Calculated properties

HfVB4 (space group P6/mmm) | DFT-r2SCAN | net moment 0.0 μB per atom
MgBe2As2 (space group P-3m1) | DFT-r2SCAN | volume 16 Å³ per atom
Sr23CuHf4O32 (space group Cm), (110) surface plane | DFT-r2SCAN | surface energy 0.6 J/m²
AgCuHgSiSe4 (space group Pc) | r2SCAN+rVV10 | shear modulus 18 GPa | Young's modulus 50 GPa
Cu2InBSe4 (space group I-4) | DFT-PBEsol | energy of formation -0.2 eV per atom
TmZr3 (space group P63/mmc) | DFT-r2SCAN (remark: −1.26 eV on another face) | adsorption energy of H by r2SCAN -1.04 eV
alpha-AgVO3 (space group C2/c) | r2SCAN+U | theoretical least direct gap 2.23 eV
CO (space group Pnma) | HSE06+D3 | theoretical band gap 7.7 eV